DFT results

Si3GeC2 [Cc] | CHGNet 0.3.0 (machine-learned potential) | cell volume per atom: 13.2 Å³ per atom
ordered CuCl$_{0.75}$Br$_{0.25}$ [#156] | GGA-PBEsol | cell volume per atom: 19.3 Å³ per atom
lutetium aluminum vanadium oxide (Lu$_3$Al$_5$VO$_{14}$) [#150] | r²SCAN | highest spin magnetic moment among all atomic sites: 1.000 μB
ZrTe2 [P-3m1], +2% biaxial strain in the (0001) plane, other dimensions held | LDA+SOC | computed band gap E$_g$: 0.00 eV
hafnium tungsten oxide (HfWO$_5$) [#6], ε$_{biax}$ = +3% in the (100) plane | LAK | computed lowest direct band-gap energy E$_{dir}$: 0.526 eV
SiO$_2$ [#1], ε$_{biax}$ = -1% in the (001) plane | Tersoff (force field) | E(ε) − E(0): 1.001 meV per atom | mean in-plane stress (negative in compression): -0.847 GPa
rutile CoF$_2$, ε$_{biax}$ = -0.8% in the (001) plane | SevenNet-l3i5 (machine-learned potential) (remark: without LO-TO splitting) | highest Γ-point phonon frequency: 441 cm-1
ordered In$_{0.5}$Al$_{1.5}$O$_3$ [#146] | GGA-PBEsol | ΔH$_f$: -2.70 eV atom⁻¹
KNaVF6 [F-43m] | GGA-PBEsol | cell volume per atom: 15.5 Å³ per atom
Fe2SSe [P21/m] | GGA-PBE | highest spin magnetic moment among all atomic sites: 2.605 μB
WSi2 [P4/mmm], on the lattice of FeSi2 | GGA-PBE | DOS near E$_F$ (about ±0.2 eV): 0.582 states/eV per atom
matlockite-type BaFI, under uniaxial strain of -2.25% in the [110] direction, other dimensions fixed | r²SCAN (remark: without LO-TO splitting) | highest Γ-point phonon frequency: 253 cm-1
vanadium oxide (VO$_2$) [#62], shear strain of +1.8% between the [100] and [001] directions | MACE-MPA-0 (machine-learned potential) (remark: doubtful: it relaxed to a cell whose proportions differ from the given one's by over 8%) | E(ε) − E(0): 0.361 meV per atom | σ$_{shear}$: 0.376 GPa
Rh [#225] | WC | DOS near E$_F$ (about ±0.2 eV): 1.286 states/eV per atom | average Fermi velocity: 6.194 10⁵ m/s
ordered AlP$_{0.25}$As$_{0.75}$ [#215] | GGA-PBEsol | min. optical phonon freq. at Γ (imag. as negative): 94.30 cm-1 | double refraction (n$_e$ − n$_o$): 0.000
Co$_6$NbGe$_4$Si$_2$ [#187] | TPSS | DOS near E$_F$ (about ±0.4 eV): 0.667 states/eV per atom
cadmium manganese oxide (CdMnO$_2$) [#166], ε$_{biax}$ = +1.5% in the (0001) plane | revPBE (remark: not the ground state) | magnetic moment: 1.24 μ_B/atom
titanium tungsten oxide (TiWO$_5$) [#107] | HSE | computed band gap E$_g$: 1.99 eV
iron chromium oxide (FeCr$_2$O$_4$) [#227], ε$_{biax}$ = +1% in the (001) plane | GGA-PBEsol (remark: doubtful) | DOS near E$_F$ (about ±0.4 eV): 0.451 states/eV per atom | spin polarization P close to the Fermi level: 87.11 %
scandium yttrium oxide (ScY$_3$O$_6$) [#164] | r²SCAN+rVV10 (remark: doubtful) | electron effective mass: 0.50 m₀
YMn6Ge6 [P6/mmm] | GGA-PBE | cell volume per atom: 14.6 Å³ per atom
indium selenide (InSe), 2D slab, uniaxial strain ε$_{xx}$ = +1%, x ∥ shortest lattice vector | GGA-PBEsol | direction-averaged hole mass m$_h$ (harmonic mean): 0.651 m₀ | E(ε) − E(0): 0.291 meV per atom | uniaxial membrane stress (negative in compression): 0.295 N/m
Ni-Ir compound Ni$_3$Ir [#25] | AM05 | computed band gap E$_g$: 0.00 eV
Li-Ag-In compound Li$_2$Ag$_3$In$_3$ [#8], +3% biaxial strain in (001), no Poisson relaxation | GGA-PBEsol | computed band gap E$_g$: 0.00 eV